Computed values

Ba2HfSe2S2 [I4/mmm] by rev-vdW-DF2 => computed VBM–CBM gap 0.61 eV
K<sub>2</sub>Mo<sub>3</sub>O<sub>10</sub> [No. 62], neutral vacant O site by DFT (r2SCAN) => vacancy-induced change in total magnetic moment 2 μB
Pt3Sn4Se4 [P1] by DFT (r2SCAN) => average volume per atom 22.8 A^3/atom
Na<sub>2</sub>CaCu<sub>2</sub>Si<sub>2</sub>Se<sub>6</sub> [No. 5] by r2SCAN+rVV10 => computed VBM–CBM gap 2.16 eV
Sc3V7C8 [I4/m] by DFT (r2SCAN) => B<sub>0</sub> 214 GPa
FeTaO4 [P2/c] by r2SCAN+U => max. atomic moment 4.02 μB, μ_0M_s 0.00 T, energy advantage of parallel spin alignment over the best alternative arrangement -16 meV per magnetic atom; vs experiment: FeTaO4 (P42/mnm): ordered moment = 2.96 μB (for Fe, 77 K)
V<sub>13</sub>S<sub>27</sub> [No. 4] by r2SCAN+rVV10 => ρ<sub>calc</sub> 3.39 g cm⁻³, E<sub>compound</sub> − E<sub>competing</sub> phases 37 meV per atom, energy of cohesion 4.68 eV atom⁻¹, density of states at the Fermi level 0.18 per eV per atom
Au2InBi2 [P63/mmc] by r2SCAN+rVV10 => computed VBM–CBM gap 0.00 eV